According to WC, KAu4SnGe (Ima2) (remark: doubtful: it includes the strain energy of another functional's geometry) has a formation energy referenced to the I4/mcm phases of KAu<sub>4</sub>Sn<sub>2</sub> and KAu<sub>4</sub>Ge<sub>2</sub> of 3.715 meV/atom.
According to PET-OMAD-S (machine-learned potential), K<sub>2</sub>Au<sub>8</sub>SnGe<sub>3</sub> (No. 42) (remark: doubtful: the cell and its end members may not have kept one structure) has a formation energy referenced to the I4/mcm phases of KAu<sub>4</sub>Sn<sub>2</sub> and KAu<sub>4</sub>Ge<sub>2</sub> of 4.467 meV/atom.